formula	case	method	remark	transition level above valence band of bixbyite In2O3 (+1/0) [eV]
V_O near the a-Al2O3/bixbyite-In2O3(001) interface	0.0 Å into the amorphous Al2O3 from interface 2	HISS	one site in one model; a metastable level in HSE06; the defect moves or rebonds away from this site; a nearby site is lower; a lower state of another sort isn't counted; the same calculation in HSE06 missed its lab check	2.90